First-principles data

Formula; Symmetry; System; Functional; Remark; Result
Mg2PCl; R3m, rhombohedral; -; vdW-DF-cx; doubtful: the gap is so narrow that the bands may be inverted; direction-averaged hole mass m_h (harmonic mean) 0.350 mₑ
ordered CdS0.5Se0.5; P-4m2, tetragonal; -3.6% biaxial strain in the (001) plane, other dimensions held; DFT (PBE); -; "direction-averaged hole mass m_h (harmonic mean) 0.219 mₑ; strain energy 26.82 meV/atom; average in-plane stress (tensile positive) -4.482 GPa"